DFT results

Task: estimate the DD-r2SCAN result for W on In's site in InGaZnO4 (P2/m) (with its cations ordered, in its lowest form at each charge) (remark: the supercell may bias an open shell's anisotropy; not checked against measurements).
Answer: lowest principal value of the defect elastic dipole, q = +2, Fermi energy at the valence-band maximum (expansion positive) -5.8 eV, second-largest principal value of the elastic dipole tensor P_ij at q = +2 with the Fermi level at the valence band edge (positive sign for expansion) -1.3 eV and P_1 in the +2 charge state for E_F = E_v (elastic dipole principal values ordered P_1 ≥ P_2 ≥ P_3, positive for dilatation of the crystal) 9.3 eV

Q: What does transition-state theory on HSE06-D3(BJ)//r2SCAN+rVV10 give for the etch step (*O)2SiF2 + FNO(g) → (*O)SiF3 + *ONO (FNO breaking the Si-O back bond) on α-quartz SiO2(0001) slab at a geminal hydroxyl coverage of 9.7 OH/nm² (1.44 nm² supercell) (remark: r2SCAN+rVV10 missed its lab check on barriers; a lower path may exist)?
A: The log₁₀[r(1 Torr, 25 °C)/s⁻¹] for reaction from the gas phase (r per free site) is -14.8, the log₁₀[r(1 Torr, 250 °C)/s⁻¹] for reaction from the gas phase (r per free site) is -8.3, the log₁₀[r(1 Torr, 600 °C)/s⁻¹] for reaction from the gas phase (r per free site) is -4.7, the log10 k (k in s⁻¹, reaction from the adsorbed state, 25 °C) is -8.5, the log10 k (k in s⁻¹, reaction from the adsorbed state, 250 °C) is -0.2 and the log10 k (k in s⁻¹, reaction from the adsorbed state, 600 °C) is 4.2.